hybrid DFT (HSE06) gives gold replacing aluminum in zinc-blende AlP (F-43m) a zero-phonon line (ZPL) for electron capture at q = 0 of 1.29 eV, a Franck–Condon shift for electron capture at charge 0 of 0.22 eV, a ⟨ħω⟩ (e⁻ capture, initial q = 0) of 40 meV, a lower limit of the Huang-Rhys parameter for electron capture at q = 0 of 5.6, a classical activation energy for non-radiative electron capture by a centre of charge 0 of 1.28 eV and a PL peak position for radiative electron capture by the 0 charge state of 1.07 eV.
HISS gives carbon substituting for oxygen together with added hydrogen near the amorphous Al$_{2}$O$_{3}$/amorphous In$_{3}$GaZn$_{2}$O$_{8}$ interface (2.3 Å into the amorphous In3GaZn2O8 from interface 1) (remark: one site in one model; one charge is only metastable; includes a wider rearrangement of the stack; its depth differs with its charge; the same calculation in HSE06 missed its lab check) a defect level (+3/+2) above E$_{V}$ of a-In$_{3}$GaZn$_{2}$O$_{8}$ of 4.69 eV.
r2SCAN+rVV10 gives the band of the Mo-O stretch of O bonded to Mo (one mode per cell) at the reacting site after the step MoO2Cl* → MoO2* + Cl* (earlier: MoO2Cl2 dissociates at its bond to Cl) on bare Rh(111) (1.0 nm² cell) (remark: the product may have lower forms) a ⟨d⟩ of the stretching bonds of 1.696 Å and a Cartesian IFC between the bonded atoms in the bond direction of 45.1 eV/Å².
LAK on r2SCAN geometries gives InGaZnO4 (R3m) with Nb on 4% of the Ga sites (4.9×10²⁰ cm⁻³) (crystal with Ga and Zn in separate layers, periodic array of neutral dopants, at the undoped r2SCAN lattice, site symmetry m, no spin-orbit coupling) (remark: not checked against measurements) a shift of the valence band maximum on doping, referenced to the host atomic cores of -0.011 eV, a spectral weight retained by the valence band edge of 91 %, a Nb share of the VB edge of 0.1 %, an energy shift of the bottom of the conduction band on doping, with the cores of the host atoms lined up of 0.006 eV, a spectral weight P$_{Km}$(k) of the conduction band edge state of 99 % and a fraction of the conduction band edge state on niobium of 0.3 %.
G0W0@ωB97X-D3(BJ)//ωB97X-D3(BJ) predicts that gaseous SnH3I (name: trihydridoiodotin) (remark: not checked against measurements) has an E$_{B}$ of occupied level 2 (numbered from the HOMO, degenerate levels grouped) of 11.4 eV, an E$_{B}$ of occupied level 3 (numbered from the HOMO, degenerate levels grouped) of 12.5 eV, an E$_{B}$ of occupied level 4 (numbered from the HOMO, degenerate levels grouped) of 17.3 eV and an E$_{B}$ of occupied level 5 (numbered from the HOMO, degenerate levels grouped) of 21.1 eV.
hybrid DFT (HSE06) gives a vacant zinc site in cubic ZnS (net spin 0 μB at charge 0 and 1 μB at charge -1) (remark: one charge is never the lowest (negative U); one vibration describes it poorly; from an extrapolated curve; such barriers missed their lab check, and real ones can be far lower) a Marcus activation energy for electron capture by the defect in charge state 0 of 0.02 eV.
DFT (r2SCAN) gives Cl on Se's site next to Mo on W's site in 2H-WSe2 (P63/mmc) (2H polytype, at the measured lattice, charge +1, atom: Cl with 1 Mo at 2.47 Å and 2 W at 2.47 Å, part of the defect) a net Bader charge on Cl in the ground state of -0.55 e.
r2SCAN+rVV10 predicts that the etch step (*O)2SiF2 + F(g) → (*O)SiF3 + *O• (F• breaking the Si-O back bond, from the Si side) on α-quartz SiO$_{2}$(0001) carrying 9.7 F per nm² (1.44 nm² cell) (remark: this method missed its lab check on barriers; semilocal DFT tends to lower or remove radicals' barriers) has an E$_{a}$ from the adsorbed state of 0.32 eV, an energy of the TS referenced to the separated reactants of -0.01 eV and an E$_{a}$,rev of 0.71 eV.
rev-vdW-DF2 on r2SCAN+rVV10 geometries gives one Nb adatom on free-standing monolayer 1H-MoS$_{2}$ with one Mo replaced by Re (remark: not checked against measurements; assumes that the spin changes freely) a penetration barrier through the sheet from the landing site of 1.23 eV.
RPBE ΔSCF on r2SCAN+rVV10 geometries gives a surface Co atom (bonded to 9 Co, and to W of the adsorbate; 0.2 Å below the adsorbate-free surface's top heavy atom) beside intact adsorbed WF6 on bare Co(0001) (coverage 1.19 per nm²) (remark: its lab check passed, but had no case like this; partly dissociated, with a bond stretched by over 18%; its calibration, in a metal, may not carry over; about the mean of a spin-split line) a Co 2p3/2 binding energy (referenced to the Fermi level, calibrated to one measured line) of 778.34 eV.
DD-RSH-CAM predicts that palladium replacing aluminum in ordered In$_{0.125}$Al$_{0.875}$N (Cm) (an ordered alloy, on the 2a site with 4 N neighbours at a mean 1.91 Å) (remark: a charge may not be stable) has a maximum stable charge state of 2 e.
ωB97M-V//ωB97X-D3(BJ) gives gaseous Hf(NiPr2)(OMe)3 (name: (diisopropylamido)trimethoxohafnium) a cation relaxation energy (E$_{relaxed}$ − E$_{neutral}$ geometry) of -0.56 eV.
r2SCAN+rVV10 predicts that the etch step PF3(g) → F (on 1 Al) + PF2 (on 1 O) (PF3 breaking its P-F bond) on bare amorphous Al2O3 (1.11 nm² cell) (remark: one patch of a glass that a learned potential made; charges from the smooth valence density) has a partial charge (Bader) on the reacting oxygen at the transition state of -1.54 e, a partial charge (Bader) on the reacting aluminum at the transition state of 2.49 e, a partial charge (Bader) on the reacting phosphorus at the transition state of 2.25 e and a partial charge (Bader) on the reacting fluorine at the transition state of -0.80 e.
DFT (r2SCAN) predicts that an O atom (bonded to 1 In, 1 Ga and 1 Zn; 2.73 Å from the defect) at an O vacancy holding one H (charge -1; as H on metal; the missing O was bonded to 1 In, 1 Ga and 2 Zn; nearest metals Zn at 1.6 Å, Zn at 1.8 Å, Ga at 2.2 Å, In at 2.3 Å and Zn at 2.6 Å) in amorphous In-Ga-Zn oxide (In:Ga:Zn = 1:3:6) (remark: such values missed their lab check; a learned potential made the glass; it may ionize in a larger cell; metals trap two of the electrons, and in HSE06 such forms are almost never as stable as charge +1) has a ¹⁷O quadrupolar coupling constant C_Q of 5.65 MHz and an asymmetry parameter η of the electric field gradient tensor of 0.16.
DFT (r2SCAN) gives In migration by the vacancy mechanism in Ni2Si (Pnma) (on Ni's site, paired with a vacancy of Ni, axes b < a < c) (remark: not checked against measurements; activation energies built on it missed their lab check) an energy barrier for migration parallel to [100] of 1.46 eV, an upper estimate of the hopping barrier for two-dimensional migration within the (001) plane of 1.48 eV, an upper bound on the migration barrier for three-dimensional diffusion of 1.72 eV and an energy of the highest solute–vacancy exchange transition state above the lowest-energy solute–vacancy pair of 1.09 eV.
PBEsol ΔSCF on r2SCAN+rVV10 geometries gives a C atom (bonded to 3 H and Al) of intact adsorbed AlMeCl2 on Si(100)-(2×1), with one OH and one H on each dimer, and every OH on the same side of the row (coverage 0.85 per nm²) (remark: not checked against measurements; the surface is metastable, as it has a lower form) a core-level C 1s binding-energy shift (relative to C bonded to 3 H and Al in gaseous AlMeCl2) of -2.16 eV.
hybrid DFT (HSE06) predicts that V_N defect in the interface region of Al$_{2}$SiO$_{5}$ on GaN(0001) (6.2 Å into the GaN from interface 2, the N face, (000-1), of GaN against Al2SiO5, at a site bonded to 4 Ga) (remark: one site in one model) has a total spin magnetisation in charge state +3 of 0.00 Bohr magnetons and a shortest Ga–Ga internuclear distance across the vacancy with defect charge q = +3 of 3.89 Å.
r2SCAN with HSE06 band edges gives potassium replacing indium in ordered In$_{0.25}$Al$_{0.75}$P (P-43m) (an ordered alloy) (remark: a charge may not be stable; the host's gap may be too narrow) a (+3/+1) CTL above the VBM of 0.09 eV and a (+3/+1) CTL below the CBM of 2.31 eV.
RPBE//r2SCAN+rVV10 predicts that the ligand transfer F* + BBr3 → Br* + BFBr2, which hands Br to a top La atom (originally bonded to 9 F) on (0001)-oriented LaF$_{3}$ surface (1.33 nm² cell) (remark: r2SCAN+rVV10 missed its lab check on barriers; a lower path may exist; a more strongly bound state lies off this path) has a highest overall barrier between any state and a later state, with the desorption step counted of 0.32 eV.
r2SCAN on r2SCAN+rVV10 geometries predicts that a free-standing (0001) film of 7 cation layers cut from α (corundum, R-3c) Al2O3 (indexed on a 4.8 × 4.8 × 13.0 Å cell, 2×2 cell, bare, doped with 1 La for Al per 78 Å² cell, dopants in the middle layers) (remark: not checked against measurements) has a solution energy (taking up hexagonal La2O3 and giving off corundum) of 4.700 eV per La and an absolute change on doping in the vacuum-level difference between the two faces of 0.65 eV.
optB88-vdW//rev-vdW-DF2 predicts that the reaction Si3H8* → SiH3SiH2* + SiH3* on Co/Si-terminated CoSi(100) precovered with 1.9 (EtCp) per nm² (1.56 nm² cell) (remark: the same calculation in rev-vdW-DF2 missed its lab check on clean surfaces' barriers) has an E$_{a}$ of the reverse step, with the products adsorbed apart as the reference of 1.29 eV and an E$_{a}$,app (from the gas-phase reactant) of -2.25 eV.
ωB97M-V/SMD//B3LYP-D4 predicts that the aqueous cleavage of the Si-N bond of Si(NH2)(OH)2-NH2 (a cluster model of silicon nitride) by HF with HCl (3 further explicit waters, etchant at 1 mol/L, its parts already together, associative path) (remark: this method missed its lab check; the change with temperature is unreliable; ωB97M-V's Si-N barriers are far below those from measured etch rates) has a Gibbs energy of activation at 80 °C taken as the largest increase from the reactants or any preceding minimum of 40.0 kJ mol⁻¹ and a log10 of the Eyring rate constant per bond (s⁻¹) at 80 °C and 1 M preassociated etchant of 6.9.
DFT (r2SCAN) gives Pd on In's site in wurtzite InN (P63mc) a shortest Pd–N bond length, q = +3 of 1.81 Å, a palladium displacement from the lattice site in the +3 charge state of 0.53 Å, a shortest Pd–N bond length, q = +1 of 2.06 Å, a palladium displacement from the lattice site in the +1 charge state of 0.02 Å, a shortest Pd–N bond length, q = 0 of 2.12 Å and a palladium displacement from the lattice site in the 0 charge state of 0.02 Å.
HSE06 + one-dimensional multiphonon theory gives silver replacing indium in c-In$_{2}$O$_{3}$ (on the In site with 6 O neighbours at a mean 2.18 Å, net spin 1 μB at charge +1 and 0 μB at charge 0, in a metastable form at charge 0) (remark: a lower electronic state was found; other routes probably dominate; such values missed their lab check badly, and real capture can be far faster) a direct nonradiative multiphonon electron capture cross section at T = 300 K, initial charge state +1 of 3.2e-16 cm², a direct nonradiative multiphonon electron capture cross section at T = 150 K, initial charge state +1 of 3.1e-16 cm², a direct nonradiative multiphonon electron capture cross section at T = 450 K, initial charge state +1 of 3.6e-16 cm², an electron capture coefficient C$_{n}$ at 300 K by direct multiphonon capture, initial charge state +1 of 7.9e-09 cm³/s and an E$_{a}$ of the electron capture cross section around 300 K, defect initially in charge state +1 of 0.01 eV.